V_O near the interfaces of a HfO2/SiO2 bilayer on Si(110), in amorphous SiO2, 0.2 Å from interface 1 with the upper Si(110) face, site coordinated by 2 Si | HISS (remark: one site in one model; one charge is only metastable; not converged with the cell's size; the same calculation in HSE06 missed its lab check) | (+2/0) charge transition level above the Si VBM: -1.06 eV | (0/-2) charge transition level above the Si VBM: 2.54 eV | (-1/-2) charge transition level above the Si VBM: 1.69 eV
an O vacancy with added 2 H near the interface of SiO2 on Si(001) (model 2), 0.8 Å into the Si from interface 1 | HISS (remark: one site in one model; one charge is only metastable; the same calculation in HSE06 missed its lab check) | (+2/0) charge transition level above the Si VBM: -0.45 eV | (+1/0) charge transition level above the Si VBM: -1.31 eV | (0/-1) charge transition level above the Si VBM: 3.45 eV | (0/-2) charge transition level above the Si VBM: 2.46 eV | (-1/-2) charge transition level above the Si VBM: 1.46 eV